{"compound": "clean (-111)-oriented slab of monoclinic HfO2", "system": "reaction Hf* + SiF4(g) → [1 Si in Hf's place]* + HfF4(g) at a top Hf atom (originally bonded to 6 O), 1.31 nm² cell", "method": "HSE06-D3(BJ)//r²SCAN+rVV10", "remark": "not checked against measurements", "energy of reaction for the conversion [eV]": 2.58}